Computed values

compound  method  remark  standard deviation over sites of the Fermi level, counted upwards from the conduction band minimum, at which the ion takes two electrons and parts into a neutral O vacancy and a distant ion (charge +1) [eV]
O-site Cl in amorphous Ga-Zn mixed oxide ([Ga]:[Zn] = 1:2)  HISS  a learned potential made the glass; not checked against measurements  0.23
a-InGaZnO (In:Ga:Zn = 1:1:2) with one O atom replaced by F  HSE06 (relaxed in HSE06)  a learned potential made the glass; not checked against measurements  0.22